Simulation summary

r2SCAN meta-GGA run on tetragonal AcAl2AmO6 in P42/ncm, No. 138 finished: Js = 0.63 T
r2SCAN meta-GGA run on Fe4Pt5Cu in P4/mmm finished: Js = 1.22 T, spin polarization at EF = -51 %